Calculated properties

r2SCAN+rVV10 run on Co1 Ni1 Se4 (P2/m) finished: minimum Co–Se interatomic distance = 2.34 Å, minimum Ni–Se interatomic distance = 2.36 Å
r2SCAN+rVV10 run on S18 Sb11 (P1) finished: plasma frequency = 0.96 eV, root-mean-square Fermi velocity = 2.17 ×10⁵ m/s, ρ·λ = 125 ×10⁻¹⁶ Ω m², minimum plasma frequency = 0.27 eV, Drude plasma energy (maximum over directions) = 1.34 eV, ρλ along the most favorable axis = 66.9 ×10⁻¹⁶ Ω m²